compound  system  method  remark  lower estimate of log10 of the relative uptake rate, Cu(111) vs. SiO$_{2}$, at T = 150 °C  upper bound on log10 of the uptake-rate ratio, Cu(111) to SiO$_{2}$, at 150 °C
clean Cu(111) compared with amorphous SiO$_{2}$ with an OH density of 4.1 nm⁻²  initial uptake of Hf(NO3)4 after the inhibitor acetic acid (100 Pa; a layer with a one-molecule gap in each cell wherever it stays), at 10 Pa precursor  transition-state theory on rev-vdW-DF2//r²SCAN+rVV10 (no better than guessing on published processes)  this method missed its lab check on sticking probabilities; first steps on ideal surfaces, not a film's selectivity; one patch of a glass that a learned potential made; the limits are for a further step that takes 1 s or no time; the slab has a lower form; this approach missed its lab check on selectivity; uptake on Cu(111) is rough  -3.9  0.6